Computed values

Sr3Cs2I8 (space group R-3m) by r2SCAN → density 3.19 g/cm³, energy above competing phases 77 meV/atom, cohesive energy 3.14 eV/atom